Relaxed structures from a DFT study of the aqueous cleavage of the Si-O bond of Si(OH)3-OPO(OH)2 (a cluster model of phosphosilicate glass) by HF2⁻ with NH4⁺; 3 further explicit waters, its parts already together

They can include metastable forms and fragments. Learned potentials proposed many of the starting structures.

The reactants' complex (2 F, 16 H, 1 N, 10 O, 1 P and 1 Si atoms, singlet), relaxed in B3LYP-D4 in a continuum of water:
31
pbc="F F F"
O -1.85 -2.262 -0.677
P -1.055 -1.025 -1.019
O -1.694 0.301 -0.702
O -0.7 -1.144 -2.556
O 0.343 -1.128 -0.263
Si 1.674 -0.328 0.284
O 2.636 -0.142 -1.031
O 2.449 -1.265 1.354
O 1.259 1.13 0.863
F 1.134 -1.632 3.611
F -2.262 -2.956 1.562
N -0.369 2.533 -1.7
O -1.143 -1.15 3.205
O 1.147 0.658 -3.24
O -1.263 1.136 1.8
H -1.772 1.904 2.103
H -0.048 -0.461 -2.896
H 3.548 0.168 -0.923
H 2.019 -1.421 2.232
H 0.377 1.245 1.302
H -2.081 -2.645 0.58
H 0.263 2.077 -2.388
H -0.964 1.776 -1.284
H -0.949 3.238 -2.166
H 0.188 2.978 -0.964
H -1.549 -1.832 2.618
H 0.089 -1.416 3.416
H 1.861 0.403 -2.612
H 1.54 0.65 -4.126
H -1.604 0.894 0.898
H -1.224 -0.284 2.718

The products' complex (2 F, 16 H, 1 N, 10 O, 1 P and 1 Si atoms, singlet), relaxed in B3LYP-D4 in a continuum of water:
31
pbc="F F F"
O -0.094 0.087 1.733
P 1.189 0.652 1.129
O 2.434 -0.168 1.663
O 1.51 2.075 1.727
O 1.171 0.684 -0.387
Si -2.245 1.268 -0.766
O -1.944 2.875 -0.876
O -1.135 0.372 -1.542
O -2.414 0.906 0.797
F -3.642 0.961 -1.494
F 2.148 -2.662 1.127
N 1.884 -1.854 -1.476
O -0.133 3.964 0.984
O -1.015 -2.381 -1.276
O -0.277 -2.433 1.224
H 2.38 -1.162 1.485
H 0.864 2.804 1.444
H -1.769 3.273 -1.744
H -0.2 0.476 -1.167
H -1.574 0.594 1.248
H 0.757 -2.635 1.194
H 2.604 -1.976 -2.195
H 2.16 -2.318 -0.582
H 1.732 -0.847 -1.258
H 0.988 -2.256 -1.787
H -0.655 4.299 1.729
H -0.794 3.623 0.341
H -1.8 -2.874 -1.559
H -1.205 -1.43 -1.454
H -0.616 -2.48 0.267
H -0.308 -1.438 1.472

An intermediate (2 F, 16 H, 1 N, 10 O, 1 P and 1 Si atoms, singlet), relaxed in B3LYP-D4 in a continuum of water:
31
pbc="F F F"
O 2.573 0.463 -0.627
P 1.289 -0.005 -1.409
O 1.168 -1.494 -1.475
O 1.46 0.624 -2.85
O 0.072 0.655 -0.748
Si -1.111 1.953 -0.971
O -0.135 2.615 -2.171
O -2.255 0.799 -1.376
O -0.869 2.333 0.655
F -2.245 3.229 -1.13
F 2.343 0.065 1.833
N 1.562 -2.506 1.18
O 0.006 0.562 2.331
O -1.146 -1.695 1.77
O -1.63 -1.861 -0.863
H 2.039 -1.67 1.576
H 0.989 1.503 -2.877
H -0.49 3.398 -2.617
H -3.141 1.145 -1.559
H -1.426 3.046 1.002
H 2.526 0.318 0.385
H 1.489 -2.362 0.152
H 2.074 -3.365 1.399
H 0.602 -2.536 1.568
H -0.329 1.27 1.682
H 1.021 0.379 2.128
H -0.497 -0.3 2.126
H -1.905 -1.976 2.303
H -1.423 -1.767 0.811
H -0.691 -1.876 -1.145
H -1.921 -0.945 -1.083

The products' complex (2 F, 16 H, 1 N, 10 O, 1 P and 1 Si atoms, singlet), relaxed in B3LYP-D4 in a continuum of water:
31
pbc="F F F"
O -0.121 -0.024 1.753
P 1.207 0.609 1.16
O 2.411 -0.201 1.698
O 1.34 2.004 1.843
O 1.138 0.682 -0.34
Si -2.286 1.316 -0.757
O -1.961 2.915 -0.89
O -1.186 0.384 -1.499
O -2.486 0.998 0.815
F -3.68 1.019 -1.491
F 2.458 -2.517 1.111
N 1.845 -1.897 -1.477
O -0.058 3.95 0.899
O -0.979 -2.395 -1.358
O -0.234 -2.526 1.298
H 2.458 -1.263 1.442
H 0.767 2.762 1.459
H -1.804 3.305 -1.764
H -0.251 0.477 -1.134
H -1.704 0.631 1.292
H 0.735 -2.709 1.25
H 2.466 -2.111 -2.262
H 2.211 -2.298 -0.584
H 1.761 -0.875 -1.334
H 0.892 -2.269 -1.646
H -0.538 4.407 1.607
H -0.752 3.64 0.275
H -1.645 -2.925 -1.823
H -1.231 -1.454 -1.492
H -0.556 -2.59 0.368
H -0.215 -1.047 1.582

An intermediate (2 F, 16 H, 1 N, 10 O, 1 P and 1 Si atoms, singlet), relaxed in B3LYP-D4 in a continuum of water:
31
pbc="F F F"
O -0.338 -0.42 2.077
P 0.683 0.699 1.638
O 2.104 0.191 1.685
O 0.523 1.851 2.676
O 0.274 1.21 0.256
Si -1.019 1.228 -1.009
O -1.342 2.816 -0.574
O 0.194 0.884 -2.12
O -1.868 -0.024 -0.293
F -2.188 1.29 -2.261
F 2.809 -1.86 0.728
N 1.475 -1.609 -1.792
O -0.924 3.792 1.888
O -1.105 -2.591 -1.046
O 0.218 -2.802 1.362
H 2.501 -0.941 1.158
H -0.059 2.654 2.384
H -2.05 3.228 -1.092
H -0.128 0.859 -3.033
H -1.58 -0.254 0.609
H 1.164 -2.744 1.127
H 1.992 -1.928 -2.617
H 2.067 -1.701 -0.949
H 1.173 -0.618 -1.918
H 0.613 -2.174 -1.664
H -0.411 4.612 1.825
H -1.099 3.512 0.949
H -1.536 -1.717 -0.906
H -1.785 -3.182 -1.402
H -0.259 -2.866 0.499
H -0.097 -1.394 1.817
